DFT results

Formula	Method	Work of separation [J/m²]	Shortest distance across [Å]	Interface dipole [eV]
F-43m CuI(111)A on P63mc CdSe(10-10)	r2SCAN+rVV10	0.501	2.36	-0.170